Computed values

Crystal & Space group & Case & Theory & Result \\
\hline
CdHg$_2$STe$_2$(100) surface & Imm2, orthorhombic & 6.7 Å film & HISS+SOC & calculated minimum direct energy gap 1.450 eV \\
ordered LiCl$_{0.75}$Br$_{0.25}$ & Pm$\bar{3}$m, cubic & neutral antisite Cl on the Br sublattice, 32-atom cell & LDA & calculated largest energy gap near the Fermi level 6.044 eV; calculated electronic gap between occupied and empty levels 6.044 eV \\